{"formula": "Rh", "xc": "DFT (LDA)", "near-Fermi-level density of states (DOS, window half-width ≈ 0.2 eV) [states/eV per atom]": 1.242, "Fermi velocity averaged over the Fermi surface [10⁵ m/s]": 6.385}
{"formula": "Hf3Sn", "sg": "Pm-3n", "xc": "r2SCAN+SOC", "near-Fermi-level density of states (DOS, window half-width ≈ 0.2 eV) [states/eV per atom]": 1.108}
{"formula": "Bi2Rb2Sc2Te", "sg": "I4/mmm", "case": "same cell size and shape as Rb2Sc2Bi2Se", "xc": "DFT (r2SCAN)", "near-Fermi-level density of states (DOS, window half-width ≈ 0.2 eV) [states/eV per atom]": 0.196}
{"formula": "Co6PdRu", "sg": "Pmm2", "xc": "r2SCAN-L", "near-Fermi-level density of states (DOS, window half-width ≈ 0.2 eV) [states/eV per atom]": 1.002, "spin polarisation of the electronic states near the Fermi level [%]": -46.61, "largest local magnetic moment (spin contribution) [μB]": 1.817}
{"formula": "CePt", "sg": "Cmcm", "xc": "AM05", "near-Fermi-level density of states (DOS, window half-width ≈ 0.2 eV) [states/eV per atom]": 3.118, "Fermi velocity averaged over the Fermi surface [10⁵ m/s]": 1.242, "spin polarisation of the electronic states near the Fermi level [%]": 50.76, "largest local magnetic moment (spin contribution) [μB]": 0.382}
{"formula": "Al3Cu4Ta", "sg": "P4/mmm", "xc": "DFT (PBEsol)", "near-Fermi-level density of states (DOS, window half-width ≈ 0.2 eV) [states/eV per atom]": 0.239, "G_VRH [GPa]": 74.14, "Hill-averaged Young's modulus [GPa]": 191.2, "C11 [GPa]": 221.4, "C12 [GPa]": 117.7, "C13 [GPa]": 125.6}
{"formula": "Ti", "sg": "R-3m", "xc": "r2SCAN+rVV10", "near-Fermi-level density of states (DOS, window half-width ≈ 0.2 eV) [states/eV per atom]": 1.089, "Fermi velocity averaged over the Fermi surface [10⁵ m/s]": 2.940}
{"formula": "Co4In3Mg", "sg": "P4/mmm", "xc": "r2SCAN+rVV10", "near-Fermi-level density of states (DOS, window half-width ≈ 0.2 eV) [states/eV per atom]": 0.454}